First-principles data

With PBEsol on HSE06 geometries, we obtain for Ni on Si's site in diamond cubic Si (Fd-3m) (charge -2, spin 1, about C3v symmetry, nucleus: Si with 4 Si at 2.35 to 2.36 Å, 6.02 Å from the atom with the most spin, mean of 3 alike) a net spin on the atom (in its Voronoi cell) of 0.013 electrons.